DFT results

- RhCoPt2 (C2/m), +2% uniaxial strain along [001], other dimensions held: GGA-PBEsol electronic density of states near the Fermi level (within about 0.2 eV) 1.429 states/eV per atom, Fermi-surface average of vF 2.932 10⁵ m/s, spin polarization ratio near the Fermi energy -16.97 %, largest on-site spin moment 2.014 Bohr magnetons, strain energy per atom 7.183 meV atom⁻¹, uniaxial stress (+ tensile, − compressive) 8.007 GPa
- hexagonal Ti6GaSb (P-6m2), at a pressure of 2.5 GPa: GGA-PBEsol electronic density of states near the Fermi level (within about 0.2 eV) 1.003 states/eV per atom
- tetragonal WO2Br (P4/mmm): r²SCAN electronic density of states near the Fermi level (within about 0.2 eV) 0.441 states/eV per atom, Fermi-surface average of vF 5.799 10⁵ m/s
- α-Zr: r²SCAN electronic density of states near the Fermi level (within about 0.2 eV) 0.887 states/eV per atom
- orthorhombic ZrTiSi2 (Pmc21): WC electronic density of states near the Fermi level (within about 0.2 eV) 0.293 states/eV per atom
- trigonal SbBP2 (P3m1), with the lattice vectors of AlBP2: LDA (VWN) electronic density of states near the Fermi level (within about 0.2 eV) 0.516 states/eV per atom
- TaS2, two-dimensional (2D) nanosheet: revPBE (remark: doubtful) electronic density of states near the Fermi level (within about 0.2 eV) 0.520 states/eV per atom
- rhombohedral MnSnSe3 (R3), +2% [0001] uniaxial strain: GGA-PBEsol electronic density of states near the Fermi level (within about 0.2 eV) 0.408 states/eV per atom, spin polarization ratio near the Fermi energy 8.63 %, largest on-site spin moment 3.927 Bohr magnetons